Calculated properties

Zr2TiPd4Sb4 (I-42m, No. 121) | M06-SX (remark: doubtful: it includes the strain energy of another functional's geometry) | mixing energy relative to Zr3Pd4Sb4 and Ti3Pd4Sb4 in the I-42m structure 7.730 meV/atom